DFT results

double perovskite PtCoLa<sub>2</sub>O<sub>6</sub> was studied in r2SCAN+U, where its 11 component of the elastic stiffness tensor in Voigt notation equals 240 GPa, its 12 component of the elastic stiffness tensor in Voigt notation equals 147 GPa, its 13 component of the elastic stiffness tensor in Voigt notation equals 138 GPa, its 22 component of the elastic stiffness tensor in Voigt notation equals 196 GPa, its 23 component of the elastic stiffness tensor in Voigt notation equals 132 GPa and its 33 component of the elastic stiffness tensor in Voigt notation equals 252 GPa.
Ti<sub>3</sub>O<sub>3</sub>N<sub>2</sub> [#36] was studied in r2SCAN, where its 11 component of the elastic stiffness tensor in Voigt notation equals 349 GPa, its 12 component of the elastic stiffness tensor in Voigt notation equals 162 GPa, its 13 component of the elastic stiffness tensor in Voigt notation equals 146 GPa, its 22 component of the elastic stiffness tensor in Voigt notation equals 341 GPa, its 23 component of the elastic stiffness tensor in Voigt notation equals 93.1 GPa and its 33 component of the elastic stiffness tensor in Voigt notation equals 314 GPa.
CuAsF<sub>5</sub> [#15] was studied in r2SCAN+rVV10, where its 11 component of the elastic stiffness tensor in Voigt notation equals 64.3 GPa, its 12 component of the elastic stiffness tensor in Voigt notation equals 17.7 GPa, its 13 component of the elastic stiffness tensor in Voigt notation equals 36.8 GPa, its 22 component of the elastic stiffness tensor in Voigt notation equals 34.9 GPa, its 23 component of the elastic stiffness tensor in Voigt notation equals 8.7 GPa and its 33 component of the elastic stiffness tensor in Voigt notation equals 67.9 GPa.
chromium metaphosphate [#188] was studied in r2SCAN+U, where its 11 component of the elastic stiffness tensor in Voigt notation equals 123 GPa, its 12 component of the elastic stiffness tensor in Voigt notation equals 16.6 GPa, its 13 component of the elastic stiffness tensor in Voigt notation equals 31.9 GPa, its 33 component of the elastic stiffness tensor in Voigt notation equals 141 GPa and its 44 component of the elastic stiffness tensor in Voigt notation equals 5.1 GPa.
MgZr(PO<sub>4</sub>)<sub>2</sub>·4H<sub>2</sub>O [#2] was studied in r2SCAN, where its 11 component of the elastic stiffness tensor in Voigt notation equals 78.9 GPa, its 12 component of the elastic stiffness tensor in Voigt notation equals 11.3 GPa, its 13 component of the elastic stiffness tensor in Voigt notation equals 25.3 GPa, its 22 component of the elastic stiffness tensor in Voigt notation equals 93.4 GPa, its 23 component of the elastic stiffness tensor in Voigt notation equals 26.5 GPa and its 33 component of the elastic stiffness tensor in Voigt notation equals 121 GPa.
Within r2SCAN, NH<sub>4</sub>LiBeF<sub>4</sub> [#33] is found to have a 11 component of the elastic stiffness tensor in Voigt notation of 54.4 GPa, a 12 component of the elastic stiffness tensor in Voigt notation of 23.4 GPa, a 13 component of the elastic stiffness tensor in Voigt notation of 32.0 GPa, a 22 component of the elastic stiffness tensor in Voigt notation of 49.6 GPa, a 23 component of the elastic stiffness tensor in Voigt notation of 29.1 GPa and a 33 component of the elastic stiffness tensor in Voigt notation of 55.7 GPa.
Zr5NbC5 [C2/m] was studied in r2SCAN, where its 11 component of the elastic stiffness tensor in Voigt notation equals 421 GPa, its 12 component of the elastic stiffness tensor in Voigt notation equals 102 GPa, its 13 component of the elastic stiffness tensor in Voigt notation equals 121 GPa, its 22 component of the elastic stiffness tensor in Voigt notation equals 442 GPa, its 23 component of the elastic stiffness tensor in Voigt notation equals 101 GPa and its 33 component of the elastic stiffness tensor in Voigt notation equals 409 GPa.
BiIrMg<sub>2</sub> [#123] was studied in r2SCAN, where its 11 component of the elastic stiffness tensor in Voigt notation equals 163 GPa, its 12 component of the elastic stiffness tensor in Voigt notation equals 45.6 GPa, its 13 component of the elastic stiffness tensor in Voigt notation equals 46.4 GPa, its 33 component of the elastic stiffness tensor in Voigt notation equals 59.1 GPa, its 44 component of the elastic stiffness tensor in Voigt notation equals 2.5 GPa and its 66 component of the elastic stiffness tensor in Voigt notation equals 37.7 GPa.
Hf7SiO16 [P1] was studied in r2SCAN, where its 45 component of the elastic stiffness tensor in Voigt notation equals -23.2 GPa, its 46 component of the elastic stiffness tensor in Voigt notation equals 14.4 GPa and its 56 component of the elastic stiffness tensor in Voigt notation equals 11.1 GPa.
Within r2SCAN, Sc2Zn16Ga [R3m] is found to have a 11 component of the elastic stiffness tensor in Voigt notation of 171 GPa, a 12 component of the elastic stiffness tensor in Voigt notation of 61.9 GPa, a 13 component of the elastic stiffness tensor in Voigt notation of 54.0 GPa, a 33 component of the elastic stiffness tensor in Voigt notation of 193 GPa, a 44 component of the elastic stiffness tensor in Voigt notation of 62.6 GPa and a 14 component of the elastic stiffness tensor in Voigt notation of -0.5 GPa.
Within r2SCAN, Al<sub>4</sub>FeLa<sub>2</sub>Ge<sub>2</sub> [#139] is found to have a 11 component of the elastic stiffness tensor in Voigt notation of 163 GPa, a 12 component of the elastic stiffness tensor in Voigt notation of 36.3 GPa, a 13 component of the elastic stiffness tensor in Voigt notation of 35.2 GPa, a 33 component of the elastic stiffness tensor in Voigt notation of 156 GPa, a 44 component of the elastic stiffness tensor in Voigt notation of 46.6 GPa and a 66 component of the elastic stiffness tensor in Voigt notation of 67.3 GPa.
Ga<sub>2</sub>ZnPdY [#119] was studied in r2SCAN, where its 11 component of the elastic stiffness tensor in Voigt notation equals 134 GPa, its 12 component of the elastic stiffness tensor in Voigt notation equals 75.4 GPa, its 13 component of the elastic stiffness tensor in Voigt notation equals 90.0 GPa, its 33 component of the elastic stiffness tensor in Voigt notation equals 149 GPa, its 44 component of the elastic stiffness tensor in Voigt notation equals 42.4 GPa and its 66 component of the elastic stiffness tensor in Voigt notation equals 37.1 GPa.
Within r2SCAN, VCu<sub>2</sub>RbS<sub>4</sub> [#40] is found to have a 11 component of the elastic stiffness tensor in Voigt notation of 43.1 GPa, a 12 component of the elastic stiffness tensor in Voigt notation of 12.3 GPa, a 13 component of the elastic stiffness tensor in Voigt notation of 11.9 GPa, a 22 component of the elastic stiffness tensor in Voigt notation of 33.5 GPa, a 23 component of the elastic stiffness tensor in Voigt notation of 15.1 GPa and a 33 component of the elastic stiffness tensor in Voigt notation of 90.2 GPa.
sodium carbide [#142] was studied in r2SCAN, where its 11 component of the elastic stiffness tensor in Voigt notation equals 52.1 GPa, its 12 component of the elastic stiffness tensor in Voigt notation equals 27.2 GPa, its 13 component of the elastic stiffness tensor in Voigt notation equals 17.4 GPa, its 33 component of the elastic stiffness tensor in Voigt notation equals 58.0 GPa, its 44 component of the elastic stiffness tensor in Voigt notation equals 13.5 GPa and its 66 component of the elastic stiffness tensor in Voigt notation equals 25.7 GPa.
YMg11Pd [C2/m] was studied in r2SCAN, where its 46 component of the elastic stiffness tensor in Voigt notation equals 0.2 GPa.
Within r2SCAN+U, AlMnSr<sub>2</sub>O<sub>5</sub> [#46] is found to have a 11 component of the elastic stiffness tensor in Voigt notation of 165 GPa, a 12 component of the elastic stiffness tensor in Voigt notation of 105 GPa, a 13 component of the elastic stiffness tensor in Voigt notation of 95.2 GPa, a 22 component of the elastic stiffness tensor in Voigt notation of 219 GPa, a 23 component of the elastic stiffness tensor in Voigt notation of 73.4 GPa and a 33 component of the elastic stiffness tensor in Voigt notation of 244 GPa.